Calculations on YRh2GaSn (P4/nmm) with AM05 (remark: doubtful: it includes the strain energy of another functional's geometry) yield a formation energy of -0.72 eV/atom.
Calculations on K2TlBr3 (Immm) with mBEEF yield a formation energy of -1.72 eV/atom.